Simulation summary

The initial uptake of HfCl4 after the inhibitor acetylacetone (enol) (100 Pa; a layer with a one-molecule gap in each cell wherever it stays) on clean (111) surface of copper in comparison with amorphous SiO2 bearing 4.1 OH per square nanometer (precursor partial pressure 10 Pa) was studied in transition-state theory on optB88-vdW//r2SCAN+rVV10 (no better than guessing on published processes) (remark: r2SCAN+rVV10 missed its lab check on sticking probabilities; first steps on ideal surfaces, not a film's selectivity; one patch of a glass that a learned potential made; the limits are for a further step that takes 1 s or no time; the slab has a lower form; this approach missed its lab check on selectivity; uptake on Cu(111) may be too high), where its lower bound on log10 of the ratio of uptake rates, Cu(111) to SiO2, at 150 °C equals -8.1, its lower bound on log10 of the ratio of uptake rates, Cu(111) to SiO2, at 250 °C equals -9.6, its lower bound on log10 of the ratio of uptake rates, Cu(111) to SiO2, at 350 °C equals -10.5, its maximum log10 ratio of uptake rates, Cu(111) over SiO2, at 150 °C (upper bound) equals 0.0, its maximum log10 ratio of uptake rates, Cu(111) over SiO2, at 250 °C (upper bound) equals 0.0 and its maximum log10 ratio of uptake rates, Cu(111) over SiO2, at 350 °C (upper bound) equals 0.0. Within r2SCAN-D4//ωB97X-D3(BJ), dissociative electron attachment to gas-phase CH2OH producing CH2⁻ and OH (parent molecule: hydroxymethyl radical) (remark: not checked against measurements) is found to have a thermochemical onset at 0 K of 3.85 eV. Within LAK on r2SCAN geometries, an In atom (with a share of the trapped electrons; neighbours O at 2.17 and 2.23 Å; nearest metal Ga at 3.01 Å; 3.64 Å from the defect) at an O vacancy holding one H (charge -1; as H on metal; the missing O was bonded to 1 In and 2 Ga; nearest metals Ga at 1.8 Å, In at 2.1 Å, Ga at 2.7 Å, In at 3.2 Å and Zn at 3.3 Å) in non-crystalline In–Ga–Zn oxide with [In]:[Ga]:[Zn] = 2:1:1 (remark: such values missed their lab check, which had only other elements; a learned potential made the glass; it may ionize in a larger cell; metals trap two of the electrons, and in HSE06 such forms are almost never as stable as charge +1; includes a lasting rearrangement of the glass) is found to have a ¹¹⁵In nuclear quadrupole coupling constant (C_Q) of 292 MHz and a quadrupolar asymmetry of 0.89. Within RPBE//rev-vdW-DF2, H atom transfer from adsorbed C2H4 to the Si-terminated (112) surface of tetragonal WSi2, leaving CH2CH* is found to have a forward barrier E_a,fwd, referenced to the adsorbed reactant of 1.32 eV and an apparent activation barrier, referenced to the gas-phase reactant of 0.54 eV. an isolated pair of neutral Ne and Tl atoms (lowest electronic state found, relative to the separate atoms) was studied in scalar-relativistic r2SCAN (remark: not checked against measurements), where its interaction potential at an internuclear distance of 0.6 Å equals 698.9 eV, its interaction potential at an internuclear distance of 0.7 Å equals 412.1 eV and its interaction potential at an internuclear distance of 0.8 Å equals 254.2 eV. AlN(10-10), with one F on each top Al and one H on each top N, after adsorbing 2.2 HF per nm² (0.93 nm^2 surface supercell) was studied in r2SCAN+rVV10 (remark: a rebuilt layer, which a real surface needn't reach; from a provisional projection), where its average Al-N back-bond ICOHP before surface modification (bonds that stay intact, surface Al that receives 1 added F) equals -5.63 eV and its post-modification mean ICOHP of surviving back bonds to N at surface Al bonded to 1 added F equals -5.90 eV. the reaction CHCHCHCHC* → CHCHCH* + CHC* on Si-terminated PtSi(011) (axes b < a < c) was studied in harmonic transition-state theory on RPBE//rev-vdW-DF2 (remark: the surface itself rearranges), where its log₁₀ of the forward rate constant k_f (s⁻¹) at 200 °C equals -3.9, its log₁₀ of the forward rate constant k_f (s⁻¹) at 300 °C equals -0.8 and its log₁₀ of the forward rate constant k_f (s⁻¹) at 400 °C equals 1.4. Within optB88-vdW//rev-vdW-DF2, the reaction Mo(N(CH3)2)4(g) + 3 CH3CH2OH(g) → Mo(s) + HN(CH3)2(g) + 3 CH3CHO(g) + 3/2 C2H2(g) + 3 HCN(g) + 17/2 H2(g) (remark: this method missed its lab check, putting depositions too far uphill) is found to have an E_elec(products) − E_elec(reactants) of 11.50 eV, a thermodynamic driving force as ΔG of reaction at 200 °C, each gas at 1 bar of 0.58 eV, a thermodynamic driving force as ΔG of reaction at 300 °C, each gas at 1 bar of -1.22 eV and a thermodynamic driving force as ΔG of reaction at 400 °C, each gas at 1 bar of -3.04 eV. Within non-spin-polarized r2SCAN+rVV10//rev-vdW-DF2, the reaction SiF2CH3* → SiFCH3* + F* on NbSi2(10-12) (remark: the same calculation in rev-vdW-DF2 missed its lab check; these minima needn't be the lowest) is found to have an E_TS − E_min, with min the local minimum just before the transition state of 0.088 eV and a reverse barrier from the local minimum just after the transition state of 0.073 eV. Within HSE06, a defect pair of Zn-site Al and a Zn vacancy in ZnO (charge 0, spin 1/2, about C1 symmetry, nucleus: O with 4 Zn at 1.97 to 1.99 Å, 3.0 Å from the atom with the most spin) is found to have a ¹⁷O isotropic hyperfine coupling constant of -3.94 MHz, an anisotropic ¹⁷O hyperfine coupling constant b (A∥ = a + 2b) of -5.39 MHz, a ¹⁷O quadrupole coupling constant of -0.47 MHz, a η_EFG of 0.58, an atomic spin population (Voronoi partitioning) of 0.029 electrons and a N_s↑ − N_s↓ in the atom's PAW sphere of 0.001 electrons. the gas-phase ion-pair formation e⁻ + C5F12 → CF3CF2CF2CF2CF2⁺ + F⁻ + e⁻ (parent molecule: perfluoropentane) was studied in ωB97M-V//ωB97X-D3(BJ) (remark: not checked against measurements), where its thermochemical onset at 0 K equals 10.75 eV. an isolated Ga⁰–Pt⁰ atom pair (lowest electronic state found, unrestricted calculation) was studied in scalar-relativistic r2SCAN, where its number of spin-up minus spin-down electrons with the atoms 0.35 Å apart equals 3, its number of spin-up minus spin-down electrons with the atoms 0.4 Å apart equals 3, its number of spin-up minus spin-down electrons with the atoms 0.45 Å apart equals 3, its number of spin-up minus spin-down electrons with the atoms 0.5 Å apart equals 1, its number of spin-up minus spin-down electrons with the atoms 0.6 Å apart equals 1 and its number of spin-up minus spin-down electrons with the atoms 0.7 Å apart equals 1.